First-principles data

formula	space group	case	functional	calculated smallest direct gap [eV]
rhombohedral CaAgF3	R3c	(11-20) surface plane, 8.9 Å film	HISS	5.137
In4GaPAs4	Cm	(010) surface, 6.3 Å film	HSE06	1.387